Calculated properties

Sr2ZnGa2 (C2/m), (010) surface, 9.4 Å film; GGA-PBEsol; work function φ 3.2 eV
InSc<sub>2</sub>N (Cmcm, No. 63), (001)-oriented surface, 9.0 Å slab; HSE; work function φ 3.3 eV
ZnRhSr (P4/nmm, No. 129), (100)-oriented surface, 4.5 Å slab; HSE03; work function φ 2.8 eV
CrMoTa<sub>4</sub> (P4/mmm, No. 123), (110)-oriented surface, 11.2 Å slab; HSE03; work function φ 4.7 eV
VMo4 (C2/m), (100) surface, 18.9 Å film; MS-PBEl; work function φ 4.0 eV
Mo<sub>2</sub>WGe<sub>6</sub> (Fmmm, No. 69), (001)-oriented surface, 14.0 Å slab; GGA-PBEsol; work function φ 4.3 eV
Rh<sub>2</sub>LaP<sub>2</sub> (I4/mmm, No. 139), (100)-oriented surface, 4.1 Å slab; optB88-vdW; work function φ 3.9 eV
Rh5CoAl4 (P4/mmm), (110) surface, 4.2 Å film; vdW-DF; work function φ 4.7 eV
BiTeSe<sub>4</sub> (P2/m, No. 10), free-standing 2D crystal, 1-layer slab; HSE06+D3(BJ); work function φ 5.9 eV
IrV<sub>9</sub> (C2/m, No. 12), (110)-oriented surface, 7.9 Å slab; LDA; work function φ 3.9 eV
Sn<sub>2</sub>Mn<sub>3</sub>, (10-11)-cut slab, thickness ≈ 9 Å, Ga substituted for the outermost Sn; HSE (remark: doubtful: the result may owe much to the strain of another method's geometry); work function φ 4.4 eV
AlCo<sub>2</sub>Si (Fm-3m, No. 225), (110)-oriented surface, 7.9 Å slab; HSE (remark: doubtful); work function φ 4.6 eV
Cu<sub>2</sub>Ti<sub>3</sub>O (P4<sub>1</sub>32, No. 213), (001)-oriented surface, 6.6 Å slab; r2SCAN+rVV10; work function φ 3.9 eV
PdSr<sub>2</sub>Ba (Cmcm, No. 63), (001)-oriented surface, 20.7 Å slab; GGA-PBEsol; work function φ 2.5 eV
Mg2Si (P4/nmm), (100) surface, 10.3 Å film; GGA-PBEsol; work function φ 3.8 eV
Pd<sub>2</sub>Nb (I4/mmm, No. 139), (110)-oriented surface, 4.7 Å slab; SCAN+rVV10; work function φ 4.7 eV